First-principles data

Calculations on intermetallic LaAlSn2 (#63) with r2SCAN meta-GGA yield an intrinsic resistivity at 300 K of 35 μΩ-cm.
Calculations on the samarium vanadium oxide SmVO4 (#88) (temperature: 300) with Boltzmann equation in r2SCAN yield an orientationally averaged κ_lat at 300 K from r2SCAN of 6.8 W/mK, a 300 K lattice thermal conductivity (LTC) in the lowest-κ direction from r2SCAN Boltzmann transport calculations of 5.86 W/mK, a lattice thermal conductivity anisotropy ratio κ_max/κ_min at 300 K (BTE, r2SCAN) of 1.24, a mean fractional phonon linewidth at T = 300 K from r²SCAN Boltzmann transport calculations of 1.6 % and an off-diagonal share of the lattice thermal conductivity at 300 K from r2SCAN Boltzmann transport of 5 %.
Calculations on Ag5PSe4Cl2 (#38) with r2SCAN+rVV10 yield a max. Brillouin FOM (n⁷p²/ρv) of 1332.5 10⁻⁹ m² s/kg, a pressure dependence of the mean index of refraction d⟨n⟩/dP of 22.90 10⁻³ per GPa and a maximum M_2 (longitudinal acoustic mode) of 60.2 10⁻¹⁵ s³/kg.
With DFT (PBE), we obtain for intermetallic Sc2NiCu (#225) a net spin moment of 0.0 Bohr magnetons per atom.
Calculations on Li7MgB7 (P-6m2) with r2SCAN meta-GGA yield an E_f of -0.2 eV per atom.
Calculations on Pt2B (Pnnm) with r2SCAN meta-GGA yield an E_f of -0.3 eV per atom.
Calculations on PaK2SbO6 (#225) with r2SCAN+rVV10 yield a cell volume per atom of 14 A^3/atom.
With r2SCAN+rVV10, we obtain for LaAcBr6 (P-6) a net spin moment of 0.0 Bohr magnetons per atom.
Calculations on intermetallic Ta2Ni3Pt3 (#11) with r2SCAN meta-GGA yield an E_f of -0.6 eV per atom.
With r2SCAN+rVV10, we obtain for ZrGeTe3Se (Pmn21) a cell volume per atom of 31 A^3/atom.
With r2SCAN meta-GGA, we obtain for Zr2Si3Te (#63) an intrinsic resistivity at 300 K of 34 μΩ-cm.
Calculations on Nb5B8Cl2 (#71) with r2SCAN+rVV10 yield a density ρ of 5.86 g/cm3, an energy relative to competing phases of 47 meV atom⁻¹, a cohesion energy of 6.69 eV per atom and a density of states at the Fermi level of 0.31 per eV per atom.
Calculations on AlSbO4 (I41md) with HSE06 hybrid DFT yield a calculated direct band gap of 3.57 eV, a density ρ of 5.80 g/cm3 and an energy relative to competing phases of -109 meV atom⁻¹.
Calculations on Mg2PoBr2 (#166) with HSE06+D3 yield a cell volume per atom of 26 A^3/atom.
With DFT (PBEsol), we obtain for the strontium calcium zirconium oxide SrCaZr2O6 (#105) a calculated bandgap energy of 3.8 eV.
Calculations on the sodium gallium titanium oxide NaGa5Ti2O12 (#55) with r2SCAN meta-GGA yield a static dielectric constant ε_0 of 32.
Calculations on the radium lead fluoride RaPb2F6 (#71) (NSP calculation) with HSE06 hybrid DFT yield a calculated bandgap energy of 5.8 eV.
With r2SCAN meta-GGA, we obtain for the actinium nickel silicide AcNiSi3 (#107) a cell volume per atom of 18 A^3/atom.
Calculations on MgPtBi (F-43m) with r2SCAN+rVV10, from the optical spectrum yield a free-carrier plasma frequency ω_p of 5.92 eV.
With r2SCAN meta-GGA, we obtain for the lithium nickel arsenide LiNiAs (#166) a ⟨σ_abs⟩/V over the 700–1350 nm band for a small sphere in H₂O of 8.8 μm² per μm³ and a ⟨σ_abs⟩/V over the 400–700 nm band for a small sphere in H₂O of 32.6 μm² per μm³.
With r2SCAN meta-GGA, we obtain for MoAlSi (P3212) a density ρ of 5.90 g/cm3, an energy relative to competing phases of 16 meV atom⁻¹, a cohesion energy of 5.03 eV per atom and a density of states at the Fermi level of 0.54 per eV per atom.
With r2SCAN meta-GGA, we obtain for Sc3As2S (#139) a net spin moment of 0.0 Bohr magnetons per atom.
Calculations on intermetallic ThGa2 (#141) with r2SCAN+rVV10 yield a density ρ of 9.37 g/cm3, an energy relative to competing phases of -102 meV atom⁻¹, a cohesion energy of 4.89 eV per atom and a density of states at the Fermi level of 0.12 per eV per atom.
Calculations on the cobalt beryllium silicide CoBe2Si (#139) with isotropic Eliashberg theory in r2SCAN yield an isotropic Eliashberg T_c (r2SCAN) of 9.0 K.